r²SCAN+rVV10 gives an N atom (in C2H6N; bonded to 2 C, and to Ti of the surface) of the adsorbed product of the step SiMe2(NMe2)2 → SiMe2(NMe2)* + NMe2* on TiN(100) (clean surface) (adsorption density 0.86 nm⁻²) (remark: the product may have lower forms) a d(N–C) of 1.44 Å, an adsorbate–substrate bond distance d(N–Ti) of 1.95 Å and a height h above the top non-H atom of the adsorbate-free slab of 2.1 Å.
DFT (r2SCAN) gives a N interstitial in 4H-silicon carbide (polytype 4H, defect charge -1, local symmetry C1) a bond length r(N–C) in the defect centre of 1.438 Å and a total spin magnetic moment of 0 μB.
r²SCAN+rVV10 gives an N atom (bonded to 2 C and Si, and to Hf of the surface; one of 2 alike) of intact adsorbed SiMe2(NMe2)2 on fluorinated monoclinic HfO2(-111), with 18.3 F per nm² (coverage 0.76 per nm²) (remark: the surface is metastable, as it has a lower form; a bond of the surface opens) a d(N–C) of 1.49 Å, a d(N–Si) of 1.78 Å, an adsorbate–substrate bond distance d(N–Hf) of 2.46 Å and a height h above the top non-H atom of the adsorbate-free slab of 1.8 Å.
r²SCAN+rVV10 gives an N atom (in C4H14HfN3; bonded to 2 C and Hf; one of 2 alike) of the adsorbed product of the step O-Hf(C5H5)(NMe2)2* + NH3 → O-Hf(NH2)(NMe2)2* + CpH (earlier: HfCp(NMe2)3 binds at O-H and loses NMe2 as HNMe2) on (101) face of alpha-cristobalite SiO2 carrying 4.9 hydroxyls per square nanometre as single silanols (adsorption density 0.61 nm⁻²) (remark: the product may have lower forms) a d(N–C) of 1.45 Å, a d(N–Hf) of 2.02 Å and a height h above the top non-H atom of the adsorbate-free slab of 2.7 Å.